DFT results

CoFe in P-6m2, hexagonal, (11-20) slab, d_slab = 5.0 Å by r2SCAN meta-GGA (remark: doubtful: it includes the strain energy of another functional's geometry) -> surface energy γ 2.02 J m-2